Simulation summary

Q: What does r2SCAN on HSE06 geometries give for a substitutional oxygen impurity at the nitrogen site neighboring a substitutional sulfur impurity at the nitrogen site in c-BN (charge +1, spin 1/2, about Cs symmetry, nucleus: B with 2 N at 1.47 Å and 1 S at 1.70 Å, with the most spin) (remark: this charge is never the stable one)?
A: The quadrupole coupling eQVzz/h of ¹¹B is -0.81 MHz and the net spin on the atom (in its Voronoi cell) is 0.454 electrons.